DFT results

Compound  Symmetry  System  Method  Remark  Surface energy σ [J/m^2]
ordered Zr0.5Ti1.5Ge  #107  (100) surface plane, 7.4 Å thin film  PET-MAD-S 1.6 (machine-learned potential)  -  2.09
rhombohedral perovskite LaNiO3  -  (11-20) surface plane, 10.8 Å thin film  PET-OMat-S (machine-learned potential)  -  0.98
MgTiNi  #129  (100) surface plane, 7.5 Å thin film  PET-OMat-S (machine-learned potential)  -  1.59
Y2CuSe  Cmcm  (100) surface, 11.6 Å film  DFT-HSE06  doubtful: it includes the strain energy of another functional's geometry  1.20